Simulation summary

compound, symmetry, case, theory, theoretical electronic band gap [eV]
GeSi3Ta2TiZr, "Pm, no. 6", 1:1 superlattice, rev-vdW-DF2, 0.00
MgVAs2, P63/mmc, -, DFT-PBE, 0.00
Cs2CdPbBr6, P4/mmm, 1 + 1 superlattice, HSE06@PBE, 1.42
CoGeNiSi, "Pmm2, no. 25", -, DFT-PBE, 0.00